clean C54-TiSi2(001) slab, surface Ti atom (bonded to 8 Si, and to N of the adsorbate; 0.2 Å above the adsorbate-free surface's top heavy atom; one of 2 alike) beside intact adsorbed SiH2(NEt2)2, adsorption density 0.64 nm⁻² by r²SCAN ΔSCF on r²SCAN+rVV10 geometries (remark: its lab check passed, but had no case like this; the thin slab distorts; the surface is metastable, as it has a lower form; partly dissociated, with a bond stretched by over 18%) → Ti 2p3/2 BE shift from the substrate signal 0.79 eV, ΔBE_initial(Ti 2p3/2) vs. substrate peak 1.10 eV, final-state (screening) contribution to the Ti 2p3/2 binding energy shift from the substrate line -0.31 eV
bare TiN(100), surface Ti atom (bonded to 5 N, and to O of the adsorbate; 0.1 Å below the adsorbate-free surface's top heavy atom; one of 2 alike) beside intact adsorbed tBuCOOH, coverage 0.86 per nm² by r²SCAN ΔSCF on r²SCAN+rVV10 geometries (remark: its lab check passed, but had no case like this; at best metastable, as a reacted form is lower) → Ti 2p3/2 BE shift from the substrate signal 0.10 eV, ΔBE_initial(Ti 2p3/2) vs. substrate peak 0.18 eV, final-state (screening) contribution to the Ti 2p3/2 binding energy shift from the substrate line -0.08 eV